Ge3C in P3m1
functional: DFT (PBEsol)
remark: doubtful
electronic DOS in a window of about ±0.2 eV centered on the Fermi energy: 0.182 states/eV per atom
⟨v$_{F}$⟩: 4.891 10⁵ m/s

Sn$_{2}$GePb in #25
functional: DFT (PBE)
electronic DOS in a window of about ±0.2 eV centered on the Fermi energy: 0.161 states/eV per atom
⟨v$_{F}$⟩: 5.964 10⁵ m/s
VRH shear modulus G: 18.68 GPa
E$_{Hill}$: 47.44 GPa
ν$_{VRH}$: 0.270
isotropic aggregate V$_{P}$: 3.118 km/s

Ge in #206, pressurized to 2 GPa
functional: DFT (PBEsol)
electronic DOS in a window of about ±0.2 eV centered on the Fermi energy: 0.191 states/eV per atom

Ta$_{2}$Zr$_{2}$C$_{3}$Si in #160
functional: DFT-LDA
electronic DOS in a window of about ±0.2 eV centered on the Fermi energy: 0.325 states/eV per atom

Sn$_{2}$P in #141, under biaxial strain of +0.75% in the (001) plane
functional: RPBE
electronic DOS in a window of about ±0.2 eV centered on the Fermi energy: 0.379 states/eV per atom

ZrTaC$_{2}$ in #166, -1% uniaxial deformation along [0001]
functional: DFT (PBE)
electronic DOS in a window of about ±0.2 eV centered on the Fermi energy: 0.275 states/eV per atom
⟨v$_{F}$⟩: 7.379 10⁵ m/s

VO$_{2}$ in #136, constrained to the NbO$_{2}$ lattice
functional: DFT (PBEsol)
electronic DOS in a window of about ±0.2 eV centered on the Fermi energy: 0.666 states/eV per atom
spin polarization near E$_{F}$: 98.60 %
maximum local spin moment: 1.092 μB

NbWSi$_{2}$ in #47, pressurized to 3 GPa
functional: SCAN
electronic DOS in a window of about ±0.2 eV centered on the Fermi energy: 0.497 states/eV per atom
⟨v$_{F}$⟩: 7.064 10⁵ m/s